First-principles data

crystal & symmetry & method & result & lab value \\
\hline
orthorhombic GaFe$_{2}$ScC & #63 & DFT (r2SCAN) & single-crystal elastic constant C11 170 GPa; single-crystal elastic constant C12 115 GPa; single-crystal elastic constant C13 109 GPa; single-crystal elastic constant C22 181 GPa; single-crystal elastic constant C23 82.0 GPa; single-crystal elastic constant C33 263 GPa & - \\
La2Au2Al3 & C2/m & DFT (r2SCAN) & interband part of Im ε(ω) at a photon energy of 0.5 eV 77; interband part of Im ε(ω) at a photon energy of 0.75 eV 56; interband part of Im ε(ω) at a photon energy of 1 eV 39; interband part of Im ε(ω) at a photon energy of 1.25 eV 33; interband part of Im ε(ω) at a photon energy of 1.5 eV 27; interband part of Im ε(ω) at a photon energy of 2 eV 19 & - \\
CsTiS2 & Ama2 & hybrid DFT (HSE06) & largest unsigned sphere-projected magnetic moment among titanium sites 0.74 μB & - \\
cubic Na$_{3}$MgC$_{2}$O$_{6}$Cl & #203 & DFT (r2SCAN) & elastic shear modulus 33.8 GPa; E-modulus 83.9 GPa; Poisson's coefficient ν 0.24; density ρ 2.41 g/cm³; bulk modulus under hydrostatic loading 54.1 GPa; elastic anisotropy (universal index) 0.11 & density = 2.38 g/cm³ (northupite, single crystal, natural crystals, suspension) \\